First-principles data

formula  space group  case  theory  WF [eV]
Mn-Cu-In compound MnCu₄In  P6₃mc  (112̄0)-oriented surface  r²SCAN  4.20
Zr₆ON  R3̄  (202̄5)-oriented surface  r²SCAN  3.20